First-principles data

Pd₅Sn (R32); GGA-PBEsol; lowest optical-branch frequency at the BZ center (negative for an imaginary mode) 74.62 cm^-1; ρab (phonon-limited, 300 K) 7.405 μΩ·cm; 300 K lattice-scattering resistivity along c 16.06 μΩ·cm; electron-phonon coupling parameter 0.168; 300 K electron mean free path 12.39 nm
AgSb₃S₆ (C2/m); GGA-PBEsol; lowest optical-branch frequency at the BZ center (negative for an imaginary mode) 37.48 cm^-1